Simulation summary

We ran r2SCAN on Hf3Zr2Ni2 (C2/m) and found that its surface energy of the most stable facet and termination is 1.87 J m⁻².
When ScAgGe (P-62m) is calculated with r2SCAN, the surface energy of the most stable facet and termination is 1.33 J m⁻².
We ran r2SCAN on SrNi4As2 (P42/mnm, no. 136) and found that its surface energy of the most stable facet and termination is 0.86 J m⁻².
When ScPdSn (P-62c) is calculated with r2SCAN, the surface energy of the most stable facet and termination is 1.06 J m⁻².
When WGe2 (I4/mmm) is calculated with r2SCAN, the surface energy of the most stable facet and termination is 1.49 J m⁻² and the work function of the most stable termination of the lowest-energy surface is 4.76 eV.
We ran PBEsol on La2Ni2Zn (Immm) and found that its surface energy of the most stable facet and termination is 0.92 J m⁻² and its work function of the most stable termination of the lowest-energy surface is 2.43 eV.
When Ba4O3 (R-3m, no. 166) is calculated with r²SCAN+rVV10, the surface energy of the most stable facet and termination is 0.55 J m⁻² and the work function of the most stable termination of the lowest-energy surface is 3.52 eV.
We ran r2SCAN on Ta5Al3C (P63/mcm, no. 193) and found that its surface energy of the most stable facet and termination is 2.27 J m⁻².
When Zr8O2N3 (C2/m, no. 12) is calculated with r2SCAN, the surface energy of the most stable facet and termination is 1.44 J m⁻² and the work function of the most stable termination of the lowest-energy surface is 4.19 eV.
We ran r²SCAN+rVV10 on Sc5Zn2Sb (I4/mcm, no. 140) and found that its surface energy of the most stable facet and termination is 1.17 J m⁻².
We ran r²SCAN+rVV10 on TaNb4Se2S2 (C2/m, no. 12) and found that its surface energy of the most stable facet and termination is 0.67 J m⁻² and its work function of the most stable termination of the lowest-energy surface is 5.25 eV.
We ran r²SCAN+rVV10 on PdTe5 (P2/m) and found that its surface energy of the most stable facet and termination is 0.27 J m⁻² and its work function of the most stable termination of the lowest-energy surface is 4.59 eV.
When SrIn (Cmcm, no. 63) is calculated with r2SCAN, the surface energy of the most stable facet and termination is 0.41 J m⁻² and the work function of the most stable termination of the lowest-energy surface is 2.50 eV.
We ran r2SCAN on FeRh7 (Fm-3m) and found that its surface energy of the most stable facet and termination is 2.08 J m⁻² and its work function of the most stable termination of the lowest-energy surface is 5.10 eV.
We ran r²SCAN+rVV10 on TiSn2 (Fddd, no. 70) and found that its surface energy of the most stable facet and termination is 0.85 J m⁻² and its work function of the most stable termination of the lowest-energy surface is 4.36 eV.
When Fe9Co7 (Pm-3m, no. 221) is calculated with PBEsol, the surface energy of the most stable facet and termination is 2.67 J m⁻² and the work function of the most stable termination of the lowest-energy surface is 5.00 eV.
When ZrNiAl-type GdPdAl is calculated with r2SCAN, the surface energy of the most stable facet and termination is 1.26 J m⁻².
When rock-salt HfN is calculated with r2SCAN, the surface energy of the most stable facet and termination is 1.61 J m⁻² and the work function of the most stable termination of the lowest-energy surface is 2.10 eV.
We ran r2SCAN on Sr3Cu2In3 (Cmcm, no. 63) and found that its surface energy of the most stable facet and termination is 0.44 J m⁻² and its work function of the most stable termination of the lowest-energy surface is 2.30 eV.
When MnPd5Ge (P4/mmm) is calculated with r2SCAN, the surface energy of the most stable facet and termination is 1.50 J m⁻².
We ran r²SCAN+rVV10 on TiTa6Re5 (Cmmm, no. 65) and found that its surface energy of the most stable facet and termination is 2.89 J m⁻² and its work function of the most stable termination of the lowest-energy surface is 4.54 eV.
When Hf3Re2Ag (P4/mmm, no. 123) is calculated with r2SCAN, the surface energy of the most stable facet and termination is 1.20 J m⁻² and the work function of the most stable termination of the lowest-energy surface is 4.18 eV.
We ran r²SCAN+rVV10 on ZrBi (Cmcm, no. 63) and found that its surface energy of the most stable facet and termination is 0.85 J m⁻² and its work function of the most stable termination of the lowest-energy surface is 4.43 eV.
We ran r2SCAN on Y15C19 (P4/mnc, no. 128) and found that its surface energy of the most stable facet and termination is 1.05 J m⁻² and its work function of the most stable termination of the lowest-energy surface is 2.75 eV.
We ran r2SCAN on V4SiC2 (P63/mmc) and found that its surface energy of the most stable facet and termination is 2.92 J m⁻² and its work function of the most stable termination of the lowest-energy surface is 4.72 eV.
When Sc3Ir (Pnma, no. 62) is calculated with r2SCAN, the surface energy of the most stable facet and termination is 1.31 J m⁻².
We ran r2SCAN on Ca3Ni4Ga4 (I-43m, no. 217) and found that its surface energy of the most stable facet and termination is 0.88 J m⁻² and its work function of the most stable termination of the lowest-energy surface is 2.68 eV.
We ran PBEsol on Zr5Sn3C (P63/mcm, no. 193) and found that its surface energy of the most stable facet and termination is 1.51 J m⁻² and its work function of the most stable termination of the lowest-energy surface is 4.32 eV.
We ran r2SCAN on Zr4Ni2N (Fd-3m, no. 227) and found that its surface energy of the most stable facet and termination is 1.88 J m⁻².
We ran r2SCAN on Sc6Zr2O (P-3m1) and found that its surface energy of the most stable facet and termination is 1.38 J m⁻² and its work function of the most stable termination of the lowest-energy surface is 3.75 eV.
When La3AlC3 (Pmma, no. 51) is calculated with r²SCAN+rVV10, the surface energy of the most stable facet and termination is 0.75 J m⁻² and the work function of the most stable termination of the lowest-energy surface is 2.90 eV.
When ordered TiSn0.25Si1.75 (P-1, no. 2) is calculated with r2SCAN, the surface energy of the most stable facet and termination is 0.95 J m⁻² and the work function of the most stable termination of the lowest-energy surface is 4.45 eV.